[SevenNet-l3i5 (machine-learned potential)] Sc3HfAl2Rh6 (space group Immm): shear modulus (VRH average) = 28.03 GPa, Young's modulus (Voigt–Reuss–Hill average) = 79.66 GPa, largest normal-mode wavenumber at the simulation cell's Brillouin-zone center = 259.4 cm^-1, enthalpy of mixing ΔH_mix from the Fm-3m end members ScHfRh2 and ScAlRh2 = 23.13 meV per atom, Poisson's ratio (Voigt–Reuss–Hill average) = 0.421, aggregate compressional wave velocity VP = 4.906 km s⁻¹